We ran r2SCAN meta-GGA on TaW5Mo6 [Immm, orthorhombic] and found that its stiffness coefficient c11 is 463 GPa, its stiffness coefficient c12 is 176 GPa, its stiffness coefficient c13 is 224 GPa, its stiffness coefficient c22 is 515 GPa, its stiffness coefficient c23 is 173 GPa and its stiffness coefficient c33 is 465 GPa.
When SrLaY2Co [P4/mmm, tetragonal] is calculated with r2SCAN meta-GGA, the electron occupation of the 3d subshell per cobalt atom is 7.9 and the centroid of the occupied Co 3d PDOS (E_F = 0) is -1.94 eV.
When CrPt4CuGa2 [P4/mmm, tetragonal] is calculated with r2SCAN meta-GGA, the Cr-site V_zz is -1.96 ×10²¹ V/m², the Cr quadrupolar asymmetry parameter η_Q is 0.18, the absolute value of the nuclear quadrupole coupling constant of chromium is 7.11 MHz, the Cr NQR frequency ν_NQR (highest line) is 3.57 MHz, the Cu-site V_zz is -1.81 ×10²¹ V/m² and the Cu quadrupolar asymmetry parameter η_Q is 0.21.
When KCu2(SO4)2(OH)2 [C2/m] is calculated with r2SCAN meta-GGA, the compression modulus is 39 GPa.
When CsZnMnF6 [Imma, orthorhombic] is calculated with r2SCAN+U, the V/N is 15.7 Å3/atom.
When Y2PdGa [P4/mmm, tetragonal] is calculated with r2SCAN meta-GGA, the DOS(E_F) is 0.54 per eV per atom.
When PdAl6 [Cmcm] is calculated with r2SCAN meta-GGA, the Pd-site V_zz is -2.58 ×10²¹ V/m², the Pd quadrupolar asymmetry parameter η_Q is 0.24, the absolute value of the nuclear quadrupole coupling constant of palladium is 41.2 MHz and the Pd NQR frequency ν_NQR (highest line) is 12.2 MHz.
We ran r2SCAN meta-GGA on ThRu2B2 [Fddd, orthorhombic] and found that its electron occupation of the 6d subshell per thorium atom is 2.4, its centroid of the occupied Th 6d PDOS (E_F = 0) is -3.10 eV, its electron occupation of the 5f subshell per thorium atom is 0.6, its centroid of the occupied Th 5f PDOS (E_F = 0) is -2.07 eV, its electron occupation of the 4d subshell per ruthenium atom is 7.2 and its centroid of the occupied Ru 4d PDOS (E_F = 0) is -3.07 eV.